Simulation summary

r2SCAN molecular dynamics gives the recoil ejection of HF from the surface of α-cristobalite SiO2(101) bearing 4.9 F per nm², subsequently dosed with 4.9 HF per nm² (1.106 eV recoil of HF as a whole along the outward surface normal, no covalent bonds to the surface, F 1.21 Å below the highest atom, 1.63 nm² cell, 0 K, single trajectory) (remark: may be off, as the trajectory didn't conserve energy well) a normal kinetic energy of HF at 16.3 fs of 1.03 eV, a normal kinetic energy of HF at 32.8 fs of 0.95 eV, a normal kinetic energy of HF at 49.3 fs of 0.79 eV, a normal kinetic energy of HF at 68.8 fs of 0.57 eV, a normal kinetic energy of HF at 92.8 fs of 0.39 eV and a normal kinetic energy of HF at 119.8 fs of 0.27 eV.